compound  space group  theory  energy of formation [eV per atom]
KRb2Ag3BiSb  R3m  HSE06  -0.35